Gd2Cu9Mn3P7 (Pm) was studied in PBE+U, where its magnetization M equals 0.5 μB/atom. FeCr3O6 (R3) (-3% biaxial strain in the (0001) plane, other dimensions held) was studied in DFT (PBE), where its magnetization M equals 0.2 μB/atom.